We ran HISS on Ta2CuRuNi2Ga2 (space group C222) and found that its volume is 13.6 Å³/atom. When Na2Al2SSe3 (space group C2) (using the Ag2Al2SSe3 cell parameters) is calculated with PBEsol (remark: without LO-TO splitting), the top optical phonon is 456 cm-1. We ran PBEsol on BaMgNa2V2O8 (space group P-3) and found that its shear modulus (Hill average) is 36.30 GPa, its Young's modulus (Hill average) is 93.52 GPa, its elastic constant C11 is 125.3 GPa, its elastic constant C12 is 57.75 GPa and its elastic constant C13 is 40.94 GPa. When Cs3AuI2 (space group I4/mmm) is calculated with revTPSS, the volume is 57.5 Å³/atom. When gamma-GaSe (space group R3m) (+1.6% [11-20] uniaxial strain) is calculated with HSE06+D3, the lattice constant a is 3.766 Å, the lattice constant c is 24.49 Å, the density is 4.879 g/cm³, the mean distance to the nearest neighbour is 2.454 Å, the shortest distance from Se to its first shell of neighbours is 2.457 Å and the longest distance from Se to its first shell of neighbours is 2.469 Å. As measured, unstrained GaSe (hexagonal, layered) has a density of 5.03 g/cm³. As measured, unstrained GaSe (γ, R3m) has a = 3.755, c = 23.92 Å. When ZnSnAs2 (space group I-42d) (on the lattice of ZnSnP2) is calculated with PBE0, the theoretical smallest direct gap is 1.867 eV. Experimentally, unstrained ZnSnAs2 (chalcopyrite, I-42d) has a band gap of 0.73 eV (300 K). We ran HSE06 on Pb4Sn2SeSTe4 (space group C2) and found that its mean distance from Se to its 6 nearest neighbours is 3.116 Å and its mean distance from S to its 6 nearest neighbours is 3.047 Å. When VRhZn (space group P4/nmm) (-2% biaxial strain in the (001) plane) is calculated with r2SCAN, the theoretical band gap is 0.00 eV. When Fe5Li (space group P4/mmm) is calculated with r2SCAN, the density is 6.361 g/cm³, the mean distance to the nearest neighbour is 2.444 Å, the lattice constant a is 2.444 Å, the lattice constant c is 12.50 Å and the mean distance from the Fe site to its 12 nearest neighbours is 2.603 Å. When LiBaBi (space group P4/nmm) is calculated with HSE03, the theoretical smallest direct gap is 0.576 eV. We ran WC on NiAu2CuSn2 (space group Immm) (+1.5% [001] uniaxial strain) and found that its density of states within about 0.2 eV of the Fermi level is 0.432 states/eV per atom. When HfTi3Si2C6 (space group P3m1) (+1.5% (0001) biaxial strain) is calculated with r2SCAN, the strain normal to the (0001) plane is -1.082 %. When Ag2InSnSb2 (space group R3m) (uniaxial strain ∥ [0001]: -2.25%, transverse dimensions constant) is calculated with HSEsol, the theoretical band gap is 0.00 eV. When Zn5S2SeTe2 (space group R3m) is calculated with HSE06, the volume is 24.1 Å³/atom. When PdRuF6 (space group R-3) is calculated with HSE06, the net moment is 0.50 μB/atom. We ran MACE-MPA-0 (machine-learned potential) on Hf3TaC4 (space group Cmmm) and found that its energy of formation is -0.97 eV/atom.